GGA-PBEsol predicts that a neutral Mn vacancy (V$_{Mn}$) (4-fold site) in Mn$_3$Cr$_3$O$_8$ (space group C2/m) (28-atom simulation cell) (remark: not the ground state; doubtful: the moment doesn't fit the electron count, so bands are partly filled on this k-mesh) has a net spin magnetic moment per cell of 38.89 μ_B and a maximum spin magnetic moment on a single atom of 4.015 μ_B.

LDA predicts that an Ir dopant on a Ga site (Ir$_{Ga}$) in GaAs (sublattice concentration 1/16) (remark: doubtful: the moment doesn't fit the electron count, so bands are partly filled on this k-mesh) has a net spin magnetic moment per cell of 0.643 μ_B and a maximum spin magnetic moment on a single atom of 0.232 μ_B.

GGA-PBEsol predicts that a neutral Cu interstitial defect (Cu$_{i}$) in InZnMoF$_6$ (space group P312) (27-atom simulation cell) has a net spin magnetic moment per cell of 10 μ_B and a maximum spin magnetic moment on a single atom of 1.919 μ_B.

r²SCAN gives Co substituting for V in beta-Zn2V2O7 (space group C2/m) (16.7% Co) a net spin magnetic moment per cell of 3.997 μ_B and a maximum spin magnetic moment on a single atom of 2.551 μ_B.

GGA-PBEsol predicts that neutral antisite Mg on the Sn sublattice (Mg$_{Sn}$) in SnZnMgO$_4$ (space group Imma) (28-atom simulation cell) (remark: doubtful: the moment doesn't fit the electron count, so bands are partly filled on this k-mesh) has a net spin magnetic moment per cell of 0.997 μ_B and a maximum spin magnetic moment on a single atom of 0.118 μ_B.

GGA-PBEsol gives an O dopant on a F site (O$_{F}$) (site 3 of 3) in CrSrF$_5$ (space group C2/c) (sublattice concentration 1/20) a net spin magnetic moment per cell of 11 μ_B and a maximum spin magnetic moment on a single atom of 2.464 μ_B.

LAK gives a B dopant on a Si site (B$_{Si}$) in Li$_2$SiO$_3$ (space group Cmc2$_1$) (sublattice concentration 1/6) a net spin magnetic moment per cell of 1 μ_B and a maximum spin magnetic moment on a single atom of 0.419 μ_B.

AK13 gives a Si dopant on an As site (Si$_{As}$) in BiAsSe$_3$ (space group R3m) (sublattice concentration 1/7) a net spin magnetic moment per cell of 1 μ_B and a maximum spin magnetic moment on a single atom of 0.302 μ_B.

SCAN+rVV10 gives a Si dopant on a Li site (Si$_{Li}$) in FeLa$_2$LiO$_6$ (space group R-3) (sublattice concentration 1/4) (remark: not the ground state) a net spin magnetic moment per cell of 15 μ_B and a maximum spin magnetic moment on a single atom of 3.261 μ_B.

r²SCAN predicts that a neutral P vacancy (site 1 of 2) in BaMnP2O7 (space group P-1) (44-atom cell) has a net spin magnetic moment per cell of 15 μ_B and a maximum spin magnetic moment on a single atom of 3.468 μ_B.

LDA gives a neutral Fe-on-Cr antisite in KFeCr2O8 (space group C2/m) (36-atom cell) (remark: not the ground state; doubtful: the moment doesn't fit the electron count, so bands are partly filled on this k-mesh) a net spin magnetic moment per cell of 16.79 μ_B and a maximum spin magnetic moment on a single atom of 3.919 μ_B.

rVV10 predicts that a Ge dopant on an O site (Ge$_{O}$) (site 5 of 5) in β-V$_2$O$_5$ (sublattice concentration 1/20) (remark: doubtful: the moment doesn't fit the electron count, so bands are partly filled on this k-mesh) has a net spin magnetic moment per cell of 3.897 μ_B and a maximum spin magnetic moment on a single atom of 0.714 μ_B.

r2SCAN+D3(BJ)-ATM gives a Sn dopant on a Ga site (Sn$_{Ga}$) in GaZnIrTi (space group F-43m) (sublattice concentration 1/8) (remark: doubtful: the moment doesn't fit the electron count, so bands are partly filled on this k-mesh) a net spin magnetic moment per cell of 0.778 μ_B and a maximum spin magnetic moment on a single atom of 0.066 μ_B.

GGA-PBEsol predicts that an Au dopant on a Sc site (Au$_{Sc}$) in wolframite-type TaScO$_4$ (space group P2/c) (sublattice concentration 1/4) has a net spin magnetic moment per cell of 1.996 μ_B and a maximum spin magnetic moment on a single atom of 0.865 μ_B.

DD-RSH-CAM gives Cu substituting for Cd (next to 4 Se) in Mg2Cd2Se3Te (space group Cm) (1 in 8) a net spin magnetic moment per cell of 1 μ_B and a maximum spin magnetic moment on a single atom of 0.876 μ_B.

MVS predicts that a neutral Sc vacancy (V$_{Sc}$) (site 1 of 4) in Al$_2$GaSc$_4$N$_7$ (space group Cm) (28-atom simulation cell) (remark: doubtful: the moment doesn't fit the electron count, so bands are partly filled on this k-mesh) has a net spin magnetic moment per cell of 1.805 μ_B and a maximum spin magnetic moment on a single atom of 0.302 μ_B.

PBEsol+SOC predicts that an Al dopant on a Pb site (Al$_{Pb}$) in pyrite-type PbO$_2$ (sublattice concentration 1/16) (remark: doubtful: the run may have ended in a false, metastable or unconverged electronic or spin state) has a net spin magnetic moment per cell of 0.004 μ_B and a maximum spin magnetic moment on a single atom of 0.007 μ_B.

GGA-PBEsol predicts that a Cu-on-Pt substitution (next to 4 Mn and 8 Pt) in YMnPt6 (space group P4/mmm, No. 123) (1 out of 24) (remark: doubtful) has a net spin magnetic moment per cell of 16.53 μ_B.

r²SCAN predicts that Ti substituting for In (site 1 of 3) in ScIn3S6 (space group R3) (1 in 12) has a net spin magnetic moment per cell of 1 μ_B and a maximum spin magnetic moment on a single atom of 0.708 μ_B.

GGA-PBEsol predicts that a neutral H interstitial defect (H$_{i}$) in Al$_2$In$_3$NP$_4$ (space group Cm) (30-atom simulation cell) (remark: doubtful: the moment doesn't fit the electron count, so bands are partly filled on this k-mesh) has a net spin magnetic moment per cell of 0.555 μ_B and a maximum spin magnetic moment on a single atom of 0.043 μ_B.

GGA-PBEsol predicts that neutral antisite Nb on the Hf sublattice (Nb$_{Hf}$) in NbHfAlO$_6$ (space group P4$_2$nm) (36-atom simulation cell) has a net spin magnetic moment per cell of 1 μ_B and a maximum spin magnetic moment on a single atom of 0.265 μ_B.

r²SCAN gives a neutral Bi vacancy (site 1 of 2) in BaBiO3 (space group R3) (30-atom cell) (remark: doubtful: the moment doesn't fit the electron count, so bands are partly filled on this k-mesh) a net spin magnetic moment per cell of 1.869 μ_B and a maximum spin magnetic moment on a single atom of 0.569 μ_B.

GGA-PBEsol predicts that Fe substituting for Cu in RhCu2Al4 (space group Cmmm) (1 in 8) (remark: doubtful) has a net spin magnetic moment per cell of 0.281 μ_B and a maximum spin magnetic moment on a single atom of 0.264 μ_B.

SCAN+rVV10 gives a Nb dopant on a vanadium site (Nb$_{V}$) in VCaO$_2$ (space group C2/m) (sublattice concentration 1/8) (remark: doubtful: the run may have ended in a false, metastable or unconverged electronic or spin state) a net spin magnetic moment per cell of 2 μ_B.

r2SCAN+rVV10 predicts that P substituting for N (6-fold site) in Mg3MnN3 (space group Cmcm) (1 in 12) has a net spin magnetic moment per cell of 0.000 μ_B and a maximum spin magnetic moment on a single atom of 1.741 μ_B.

LDA gives a neutral W vacancy (V$_{W}$) in WMnN$_2$ (space group P6$_3$/mmc) (32-atom simulation cell) (remark: doubtful) a net spin magnetic moment per cell of 18.41 μ_B.

TM gives a Bi dopant on a Ti site (Bi$_{Ti}$) (6-fold site) in Ti$_2$ScLiO$_6$ (space group R3) (sublattice concentration 1/8) a net spin magnetic moment per cell of 0.999 μ_B and a maximum spin magnetic moment on a single atom of 0.190 μ_B.

r²SCAN predicts that a Te dopant on a Ta site (Te$_{Ta}$) in TaLaBa$_2$O$_6$ (space group R-3) (sublattice concentration 1/4) (remark: doubtful) has a net spin magnetic moment per cell of 0.926 μ_B.

GGA-PBEsol gives a Pt dopant on a Ni site (Pt$_{Ni}$) in Ni$_2$Rh$_7$ (space group P-31m) (sublattice concentration 1/6) (remark: doubtful) a net spin magnetic moment per cell of 3.413 μ_B.

HSE gives a neutral As vacancy (V$_{As}$) (site 3 of 3) in AlIn$_5$As$_6$ (space group P31m) (36-atom simulation cell) (remark: doubtful) a net spin magnetic moment per cell of 0.250 μ_B and a maximum spin magnetic moment on a single atom of 0.020 μ_B.

GGA-PBEsol gives a neutral Nb vacancy (V$_{Nb}$) (4-fold site) in Nb$_2$TiZnO$_8$ (space group P2) (24-atom simulation cell) a net spin magnetic moment per cell of 5 μ_B and a maximum spin magnetic moment on a single atom of 0.810 μ_B.

rVV10 gives neutral antisite Mo on the Te sublattice (Mo$_{Te}$) (site 2 of 5) in Mo$_3$WSe$_3$Te$_5$ (space group P1) (24-atom simulation cell) (remark: doubtful: it relaxed to a cell whose proportions differ from the given one's by over 8%) a net spin magnetic moment per cell of 2 μ_B and a maximum spin magnetic moment on a single atom of 1.176 μ_B.